Q: What does ωB97M-V//ωB97X-D3(BJ) give for the dipolar dissociation (DD) channel e⁻ + SnH2(OH)2 → [OH]⁻ + [SnH2(OH)]⁺ + e⁻ (gas phase) (remark: not checked against measurements)?
A: The thermodynamic threshold energy at 0 K is 9.68 eV.

Q: What does ωB97M-V//ωB97X-D3(BJ) give for the gas-phase electron-impact dissociative ionization IrH(CO) + e⁻ → CO⁺ + IrH + 2e⁻ (remark: not checked against measurements; includes a large, rough spin-orbit shift)?
A: The thermodynamic threshold energy at 0 K is 16.30 eV.

Q: What does ωB97M-V//ωB97X-D3(BJ) give for the gas-phase dissociative electron attachment e⁻ + RhF → Rh + F⁻ (remark: not checked against measurements; a ground state's spin is unsure; an atom's spin-orbit lowering may be too small)?
A: The thermodynamic threshold energy at 0 K is 0.90 eV.

Task: estimate the r2SCAN-D4//ωB97X-D3(BJ) result for the gas-phase dissociative ionization e⁻ + SnH(OMe)3 → Sn(OMe)3⁺ + H + 2 e⁻ (remark: not checked against measurements).
Answer: thermodynamic threshold energy at 0 K 10.43 eV

Task: estimate the B2GP-PLYP-D3(BJ)//ωB97X-D3(BJ) result for the gas-phase DEA channel LaO(OH) + e⁻ → LaO⁻ + OH (remark: not checked against measurements).
Answer: thermodynamic threshold energy at 0 K 3.73 eV

Task: estimate the r2SCAN-D4//ωB97X-D3(BJ) result for the gas-phase DEA reaction PO2Br + e⁻ → PO2⁻ + Br (remark: not checked against measurements).
Answer: thermodynamic threshold energy at 0 K -0.27 eV

Task: estimate the B2GP-PLYP-D3(BJ)//ωB97X-D3(BJ) result for the gas-phase dissociative electron attachment e⁻ + ZnMe(OMe) → ZnMe + OCH3⁻ (remark: not checked against measurements).
Answer: thermodynamic threshold energy at 0 K 2.24 eV

Q: What does ωB97M-V//ωB97X-D3(BJ) give for the gas-phase ion-pair formation e⁻ + Hnacnac → CH3NC(CH3)CHCCH3⁺ (rearranged) + NHMe⁻ + e⁻ (parent molecule: N,N'-dimethyl-2,4-pentanediimine (enamine)) (remark: not checked against measurements)?
A: The thermodynamic threshold energy at 0 K is 9.10 eV.

Task: estimate the PBE0-D3(BJ)//ωB97X-D3(BJ) result for the gas-phase dipolar dissociation e⁻ + Mg(OAc) → Mg⁺ + OAc⁻ + e⁻ (remark: not checked against measurements).
Answer: thermodynamic threshold energy at 0 K 8.07 eV

Q: What does CCSD(T)//ωB97X-D3(BJ) give for the gas-phase dissociative ionization e⁻ + Si(NHtBu) → Si⁺ + NHtBu + 2 e⁻ (remark: not checked against measurements)?
A: The thermodynamic threshold energy at 0 K is 12.29 eV.

Q: What does r2SCAN-D4//ωB97X-D3(BJ) give for the gas-phase DI channel e⁻ + IrO2Br2 → 2e⁻ + IrO2Br⁺ + Br (remark: not checked against measurements)?
A: The thermodynamic threshold energy at 0 K is 11.12 eV.

Task: estimate the B2GP-PLYP-D3(BJ)//ωB97X-D3(BJ) result for the gas-phase DEA reaction TiF2(NH3) + e⁻ → TiF(NH3)⁻ + F (remark: not checked against measurements; spin-contaminated).
Answer: thermodynamic threshold energy at 0 K 6.21 eV

Q: What does r2SCAN-D4//ωB97X-D3(BJ) give for the gas-phase dissociative ionization e⁻ + Nb(O)Me2 → Nb(O)Me + CH3⁺ + 2 e⁻ (remark: not checked against measurements)?
A: The thermodynamic threshold energy at 0 K is 13.00 eV.

Task: estimate the ωB97M-V//ωB97X-D3(BJ) result for the gas-phase DI channel e⁻ + WH2Cl3 → 2e⁻ + WH2Cl2⁺ + Cl (remark: not checked against measurements; a structure keeps a stray imaginary mode).
Answer: thermodynamic threshold energy at 0 K 11.72 eV

Q: What does ωB97M-V//ωB97X-D3(BJ) give for the gas-phase dissociative ionization e⁻ + VO(NH2)2 → V(NH2)2⁺ + O + 2 e⁻ (remark: not checked against measurements; unsure, as CCSD(T) disagrees)?
A: The thermodynamic threshold energy at 0 K is 13.35 eV.

Task: estimate the r2SCAN-D4//ωB97X-D3(BJ) result for the gas-phase DI channel e⁻ + BeCl2 → 2e⁻ + BeCl⁺ + Cl (remark: not checked against measurements).
Answer: thermodynamic threshold energy at 0 K 14.21 eV